Calculated properties

Be (11-20) [P6<sub>3</sub>/mmc, No. 194], d<sub>slab</sub> = 13.6 Å
functional: DFT (PBE)
specific surface energy: 2.09 J/m²
experimental value: Be (hcp, P63/mmc): mean surface energy 1 J/m²

antifluorite Na<sub>2</sub>S (110), d<sub>slab</sub> = 13.9 Å
functional: DFT (PBEsol)
remark: doubtful: it includes the strain energy of another functional's geometry
specific surface energy: 0.41 J/m²

Fe5Co4Ni [P4/mmm], (110) surface, 7.9 Å film
functional: WC
remark: doubtful: it includes the strain energy of another functional's geometry
specific surface energy: 2.77 J/m²

CaMgF<sub>4</sub> (010) [Cmmm, No. 65], d<sub>slab</sub> = 3.6 Å
functional: PET-MAD-S 1.6 (machine-learned potential)
specific surface energy: 0.80 J/m²